Computed values

| crystal | space group | case | method | remark | σ$_{uniaxial}$ (tensile > 0) [GPa] |
|---|---|---|---|---|---|
| Ba2LaTaO6 | R-3 | +2.4% uniaxial strain along [1-100] | DFT (PBEsol) | doubtful: the cells may differ in a second way, such as a distortion that only some of them made, so their differences needn't come from the stated change | 2.817 |
| SrHgSi | P6$_{3}$/mmc | uniaxial [0001] strain of +2.4% | r2SCAN meta-GGA | doubtful: the k-mesh, or the interpolation on it, may be too coarse | 1.479 |
| Au2In2Sb | P-3m1 | -1.5% uniaxial strain along [11-20] | DFT (PBEsol) | doubtful: the k-mesh, or the interpolation on it, may be too coarse | 0.118 |
| Au3Cu | Pm-3m | -3% uniaxial strain along [111] | DFT (PBEsol) | - | -3.696 |
| Ba$_{2}$WO$_{5}$ | Pnma | uniaxial ε_[100] = +3.6%, ε$_{⊥}$ = 0 | r2SCAN meta-GGA | - | 3.622 |
| Ga2Sb | P63/mmc | -1.2% uniaxial strain along [0001] | DFT (PBEsol) | - | -0.466 |
| Hf$_{2}$N$_{2}$S | Immm | uniaxial ε_[010] = -3.6%, ε$_{⊥}$ = 0 | DFT (PBEsol) | - | -11.35 |
| 2H-ScCuO$_{2}$ | P6$_{3}$/mmc | uniaxial ε_[0001] = +2%, ε$_{⊥}$ = 0 | DFT (PBEsol) | - | 7.477 |
| NaAcSbH | P$\bar{6}$m2 | uniaxial [0001] strain of +2% | SevenNet-l3i5+D3(BJ) (machine-learned potential) | - | 1.637 |
| MgLa$_{2}$GeO$_{6}$ | R$\bar{3}$ | uniaxial [11$\bar{2}$0] strain of +1% | HSE06 hybrid DFT | - | 2.544 |
| Ca$_{2}$Pt$_{5}$AuAl$_{4}$ | Cmmm | uniaxial [001] strain of +1.5% | r2SCAN meta-GGA | - | 3.377 |
| N | C2/c | uniaxial ε_[001] = +2%, ε$_{⊥}$ = 0 | PBEsol+D3 | doubtful: it relaxed to a cell whose proportions differ from the given one's by over 8% | 0.278 |